* PbMg8Hg3Se12 (P1), (011) surface: DFT (r2SCAN) surface energy per unit area 0.5 J m-2
* Pb3SiZr5 (P6_3/mcm): DFT (r2SCAN) formation energy from the elements -0.6 eV per atom